Calculated properties

When GeSSe in P21/m is calculated with HSE06 hybrid DFT, the computed E_g^dir is 0.815 eV.

We ran rVV10 on CaAgSeCl in R-3m and found that its hole effective mass (harmonic mean over directions) is 0.698 m₀, its G_VRH is 15.74 GPa, its Hill-averaged Young's modulus is 41.21 GPa, its stiffness matrix element C11 is 70.34 GPa and its stiffness matrix element C12 is 36.91 GPa.